First-principles data

compound	symmetry	case	method	remark	highest zone-center phonon [cm⁻¹]
Th2NAsO	P3m1	ε_biax = +1.5% in the (0001) plane, all other strains zero	GGA-PBEsol	without LO-TO splitting	480
W2SO5	P4mm	+0.5% biaxial strain in the (110) plane	PBE0	without LO-TO splitting	1085